Computed values

ScNi2Ga in Fm-3m; RPBE (remark: not checked against measurements); AFS (sum of spin-up and spin-down): 34.1 Å⁻²; vF (Fermi-surface average): 4.93 ×10⁵ m/s; density of states at the Fermi level: 0.626 states/(eV atom)